Simulation summary

Li2YbTaF8 in I-4 was studied in HSE06, where its theoretical band gap equals 1.54 eV.
Within r2SCAN+rVV10, Na3Sc2SmTe6 in C2/m is found to have an electron density of states mass of 1.5 m_e, an effective density of conduction states at 300 K of 4.6e+19 per cm³, a distance to the next conduction band of 0.17 eV, a hole mass of 0.46 m_e, a hole density of states mass of 0.88 m_e and an effective density of valence states at 300 K of 2.1e+19 per cm³.
Au9Hf in C2/m was studied in r2SCAN, where its reflectance (450 nm) equals 56 %, its reflectance (550 nm) equals 58 %, its reflectance (633 nm) equals 63 % and its reflectance (650 nm) equals 64 %.
AlInLi2Te4 in I-4 was studied in r2SCAN+rVV10, where its electrons per atom (filled shells, Te 5p) equals 4.6 and its band centre from the valence band top (filled shells, Te 5p) equals -1.63 eV.
Within r2SCAN, Nb2MnAl3 in P63/mmc (remark: metallic, and in good metals electrons carry most of the heat) is found to have a bulk over shear modulus of 1.38, a longitudinal sound speed of 7.12 km/s, a transverse sound speed of 4.32 km/s, a mean sound speed of 4.78 km/s, a Debye temperature of 570 K and a minimum lattice thermal conductivity of 1.4 W/(m K).
BiPd6Sc in P4/mmm was studied in r2SCAN, where its field gradient Vzz (Sc) equals 0.45 ×10²¹ V/m², its field gradient's asymmetry (Sc) equals 0.00, its quadrupole coupling size (Sc) equals 2.40 MHz, its highest NQR line (Sc) equals 0.514 MHz, its field gradient Vzz (Bi) equals 7.67 ×10²¹ V/m² and its field gradient's asymmetry (Bi) equals 0.00.
MoPt2-type Ni2V was studied in r2SCAN, where its mean interband ε2 from 800 to 2500 nm equals 35.
Ag2LaSn2Y in P3m1 was studied in r2SCAN, where its interband ε2 (0.5 eV) equals 4.1, its interband ε2 (0.75 eV) equals 15, its interband ε2 (1 eV) equals 13, its interband ε2 (1.25 eV) equals 18, its interband ε2 (1.5 eV) equals 31 and its interband ε2 (2 eV) equals 23.
Br3CsP in P-1 was studied in HSE06, where its theoretical band gap equals 2.61 eV.
Within r2SCAN, Ga2InTi9 in P4/mmm is found to have an electrons per atom (filled shells, Ti 3d) of 2.9, a band centre from the Fermi level (filled shells, Ti 3d) of -1.27 eV, an electrons per atom (filled shells, In 5s) of 1.2, a band centre from the Fermi level (filled shells, In 5s) of -6.54 eV, an electrons per atom (filled shells, In 5p) of 2.7 and a band centre from the Fermi level (filled shells, In 5p) of -2.62 eV.
Within r2SCAN, AgCu7 in Cmmm is found to have a unscreened plasma energy of free electrons of 8.91 eV, a least unscreened plasma energy over polarisations of 8.82 eV, a lowest plasmon of 9.47 eV, a plasmonic quality −ε1/ε2 at 633 nm of 1.3, a sunlight absorbed by an opaque piece of 19 % and a daylight through a 10 nm film of 41 %.
Within r2SCAN, Fe4MoPt5 in P4/mmm is found to have a states at Fermi level with spin-orbit coupling of 0.57 per eV per atom.